| Formula | Space group | System | Functional | Remark | Result |
|---|---|---|---|---|---|
| L12 Rh3Ta | - | - | HISS | - | average DOS within approximately ±0.2 eV of the Fermi level 0.303 states/eV per atom; mean carrier speed at the Fermi energy 7.304 10⁵ m/s |
| Au3Ag4 | C2/m | (001) surface, 12.5 Å film | HISS | doubtful | average DOS within approximately ±0.2 eV of the Fermi level 0.217 states/eV per atom |
| TaSnSe2 | P-6m2 | (11-20) surface, 8.5 Å film | r2SCAN+SOC | - | average DOS within approximately ±0.2 eV of the Fermi level 0.342 states/eV per atom |
| ordered InAs0.25Sb0.75 | C2/m | (010)-oriented surface, 10.4 Å thick film | LDA | - | average DOS within approximately ±0.2 eV of the Fermi level 0.477 states/eV per atom |
| CN2Nb6 | - | thin film exposing the (10-10) face, film thickness ~9 Å, plane indexed on the ordered lattice, Ta replacing the outermost Nb atoms | HSE06 | - | average DOS within approximately ±0.2 eV of the Fermi level 0.489 states/eV per atom |
| Al4Ru5Ti | P4/mmm | (110)-oriented surface, 8.5 Å thick film | PBEsol | - | average DOS within approximately ±0.2 eV of the Fermi level 0.899 states/eV per atom |
| HfTi5In6 | Immm | (001) surface, 6.3 Å film | r2SCAN+SOC | - | average DOS within approximately ±0.2 eV of the Fermi level 1.278 states/eV per atom |
| Sc2AsTe | R-3m | (10-10) surface, 11.3 Å film | HSE06 | - | average DOS within approximately ±0.2 eV of the Fermi level 0.357 states/eV per atom |
| AgAl2SiSr | Imm2 | (010)-oriented surface, 10.9 Å thick film | LDA | - | average DOS within approximately ±0.2 eV of the Fermi level 0.375 states/eV per atom |
| HfZrB4 | P6/mmm | (11-20) surface, 7.9 Å film | HISS+SOC | - | average DOS within approximately ±0.2 eV of the Fermi level 0.255 states/eV per atom |
| Co2IrNi | P-6m2 | (11-20)-oriented surface, 5.2 Å thick film | r2SCAN | - | average DOS within approximately ±0.2 eV of the Fermi level 0.921 states/eV per atom; spin polarization P close to the Fermi level -67.84 %; maximum site-projected spin moment 2.168 μ_B |
| MgPdRhSc | - | thin film exposing the (110) face, ~11 Å thick | HSE06 | - | average DOS within approximately ±0.2 eV of the Fermi level 0.343 states/eV per atom |
| C40 TiSi2 | P6222 | (11-20) surface, 3.9 Å film | HSE06 | - | average DOS within approximately ±0.2 eV of the Fermi level 0.473 states/eV per atom |
| Au2InZr3 | P4/mmm | - | HSE06 | - | average DOS within approximately ±0.2 eV of the Fermi level 0.735 states/eV per atom |
| Y3IrO | Cmcm | - | GAM | - | average DOS within approximately ±0.2 eV of the Fermi level 0.707 states/eV per atom |
| AuIn4Rh | P4/mmm | (101)-oriented surface, 7.4 Å thick film | PBEsol | doubtful | average DOS within approximately ±0.2 eV of the Fermi level 0.504 states/eV per atom |
| AlMgPt2 | I4/mmm | - | HSE03+SOC | - | average DOS within approximately ±0.2 eV of the Fermi level 0.202 states/eV per atom; mean carrier speed at the Fermi energy 11.08 10⁵ m/s |
| CeGa2 | P6/mmm | - | PBEsol | - | average DOS within approximately ±0.2 eV of the Fermi level 2.572 states/eV per atom; mean carrier speed at the Fermi energy 0.813 10⁵ m/s; spin polarization P close to the Fermi level 68.46 %; maximum site-projected spin moment 0.494 μ_B |
| MgNb2Ir3 | P4/mmm | (110) surface, 8.3 Å film | r2SCAN | doubtful | average DOS within approximately ±0.2 eV of the Fermi level 0.606 states/eV per atom |
| SmCu2In | Fm-3m | - | PBEsol+SOC | not the ground state | average DOS within approximately ±0.2 eV of the Fermi level 2.670 states/eV per atom |
| MnCoTe2 | P-4m2 | sheet, 3 layers | HSE06 | - | average DOS within approximately ±0.2 eV of the Fermi level 0.197 states/eV per atom; spin polarization P close to the Fermi level 78.77 %; maximum site-projected spin moment 4.140 μ_B |
| ScZrN2 | R-3m | - | r2SCAN+SOC | - | average DOS within approximately ±0.2 eV of the Fermi level 0.241 states/eV per atom; mean carrier speed at the Fermi energy 8.175 10⁵ m/s |
| bismuth | P63/mmc | - | PBEsol | doubtful | average DOS within approximately ±0.2 eV of the Fermi level 0.427 states/eV per atom; mean carrier speed at the Fermi energy 3.046 10⁵ m/s |
| Sc2Pd3Al | P-3m1 | (10-10) surface, 3.9 Å film | r2SCAN+D3(BJ) | - | average DOS within approximately ±0.2 eV of the Fermi level 0.691 states/eV per atom |
| LaPdGa | P-62m | (10-10) surface, 12.4 Å film | PBEsol | - | average DOS within approximately ±0.2 eV of the Fermi level 0.740 states/eV per atom |
| CoRh2Ru | P4/mmm | - | PBEsol | - | average DOS within approximately ±0.2 eV of the Fermi level 1.162 states/eV per atom; mean carrier speed at the Fermi energy 3.975 10⁵ m/s; spin polarization P close to the Fermi level -21.50 %; shear modulus (VRH average) 169.6 GPa; polycrystalline Young's modulus (Hill) 423.0 GPa; stiffness matrix element C11 535.5 GPa |
| SrCuZnGe2 | P4/nmm | (100) surface, 6.4 Å film | LDA | doubtful | average DOS within approximately ±0.2 eV of the Fermi level 0.478 states/eV per atom |
| Ti2VMo2 | R-3m | (0001) surface, 18.0 Å film | HSE06 | - | average DOS within approximately ±0.2 eV of the Fermi level 0.826 states/eV per atom |
| TiTaAl | - | (10-10) film, about 8 Å thick, with Cd for the outermost Al | HSE06 | - | average DOS within approximately ±0.2 eV of the Fermi level 0.709 states/eV per atom |
| MoTa5 | C2/m | - | r2SCAN+SOC | - | average DOS within approximately ±0.2 eV of the Fermi level 1.103 states/eV per atom |
| IrPtW2 | P4/mmm | (110)-oriented surface, 5.8 Å thick film | r2SCAN+rVV10+SOC | doubtful | average DOS within approximately ±0.2 eV of the Fermi level 0.834 states/eV per atom |
| WFe2Al | P4/mmm | - | r2SCAN+SOC | - | average DOS within approximately ±0.2 eV of the Fermi level 0.854 states/eV per atom |